1. trigonal TiTa₂V₃C₃ in P3m1, #156, Mn-for-vanadium substitution (site 1 of 3), site fraction 1/12: PBEsol average DOS within approximately ±0.4 eV of the Fermi level 0.643 states/eV per atom, spin polarisation of the electronic states near the Fermi level -3.08 %, M_tot per cell 1.2 μB, maximum spin magnetic moment on a single atom 1.012 μB
2. tetragonal LaCuPdSb₂ in P4/nmm, #129: r2SCAN+D3(BJ) average DOS within approximately ±0.4 eV of the Fermi level 0.394 states/eV per atom
3. hexagonal MgLaAg₂ in P6₃/mmc, #194, In-for-Ag substitution, site fraction 1/16: mBEEF average DOS within approximately ±0.4 eV of the Fermi level 0.677 states/eV per atom
4. trigonal TaPt₃Se₈ in P3̄m1, #164, neutral Pt-site vacancy (site 1 of 2), 36-site supercell: rVV10 average DOS within approximately ±0.4 eV of the Fermi level 0.501 states/eV per atom